Simulation summary

When the manganese neptunium bromide MnNpBr₆ (R-3, rhombohedral) is calculated with r2SCAN+U, the shortest Mn–Br distance is 2.70 Å and the shortest Np–Br distance is 2.78 Å. When Rh₂LaB₂N (I4/mmm, tetragonal) is calculated with DFT-r2SCAN, the worst-axis resistivity scaling figure of merit ρ0 × λ is 22.3 ×10⁻¹⁶ Ω m². When LaZnSn (P63/mmc) is calculated with DFT-r2SCAN, the real permittivity ε′ at 633 nm is 3.2 and the imaginary part of the dielectric constant at a wavelength of 633 nm is 23. We ran r2SCAN+rVV10 on the cesium mercury indium bromide CsHg₂InBr₄ (P1, triclinic) and found that its volume is 35.8 Å³/atom. We ran DFT-r2SCAN on La2RhAuZn (P21/m) and found that its real permittivity ε′ at 633 nm is -1.7 and its imaginary part of the dielectric constant at a wavelength of 633 nm is 15. When the sodium calcium protactinium telluride Na₂Ca₃PaTe₆ (C2/m, monoclinic) is calculated with r2SCAN+rVV10, the me* at 19° from the (100) plane normal is 8.4 m_0, the electron mass parallel to the b-axis is 8.7 m_0 and the effective electron mass at 19° to the c direction is 21 m_0. When GaInZnTe₂Se₂ (C2, monoclinic) is calculated with r2SCAN+rVV10, the calculated SOC-corrected minimum direct gap is 1.22 eV. We ran DFT-r2SCAN on Sr2AmTaO6 (P21/c) and found that its size of the spin moment per americium atom with spin-orbit interaction included is 5.17 Bohr magnetons and its net μ_spin (SOC) is 5.83 μB per formula unit. When RbSiH (P2₁/m, monoclinic) is calculated with r2SCAN+rVV10, the zz component of the H electric-field-gradient tensor in its principal axis system is 1.21 ×10²¹ V/m², the EFG asymmetry parameter η at the H site is 0.03, the absolute value of eQV_zz/h at the hydrogen nucleus is 0.084 MHz and the max. NQR freq. (H) is 0.063 MHz. When C₆H₂₄Cl₆N₃Sb (P-1, triclinic) is calculated with r2SCAN+rVV10, the electron band mass is 10.00 m_0. When ScPoAt (Pmmn) is calculated with r2SCAN+rVV10, the shortest Sc–At distance is 2.99 Å and the shortest Sc–Po distance is 2.99 Å. When NiPS (Pbcn, orthorhombic) is calculated with r2SCAN+rVV10, the elastic modulus c11 is 56.1 GPa, the elastic modulus c12 is 32.9 GPa, the elastic modulus c13 is 21.0 GPa, the elastic modulus c22 is 295 GPa, the elastic modulus c23 is 44.8 GPa and the elastic modulus c33 is 344 GPa.